DFT results

EuSiO3 [Pm-3m] by r2SCAN meta-GGA -> shear modulus of elasticity 148 GPa, modulus of elasticity in tension 358 GPa
Be3P2 [P-4m2] by r2SCAN meta-GGA -> shear modulus of elasticity 81 GPa, modulus of elasticity in tension 191 GPa
GaAuO2 [I41/a] by r2SCAN+rVV10 -> shear modulus of elasticity 25 GPa, modulus of elasticity in tension 67 GPa
WC-type VN [P-6m2] by DFT (PBE) -> shear modulus of elasticity 260 GPa, modulus of elasticity in tension 618 GPa; vs measured: VN (Fm-3m): shear modulus = 159 GPa (isotropic average); VN (NaCl type, Fm-3m): Young's modulus = 357 GPa
Y2Cu5Be12 [Cm] by DFT (PBE) -> shear modulus of elasticity 79 GPa, modulus of elasticity in tension 192 GPa
α-MoSi2 [I4/mmm] by DFT (PBE) -> shear modulus of elasticity 180 GPa, modulus of elasticity in tension 418 GPa; vs measured: shear modulus = 166.5 GPa (tetragonal, about 96% dense, 6.041 g/cc), Young's modulus = 407 GPa (ceramic, sintered)
K2PdP2 [Cmcm] by r2SCAN meta-GGA -> shear modulus of elasticity 14 GPa, modulus of elasticity in tension 34 GPa
Sn2NbScLi2 [P-3m1] by r2SCAN meta-GGA -> shear modulus of elasticity 62 GPa, modulus of elasticity in tension 147 GPa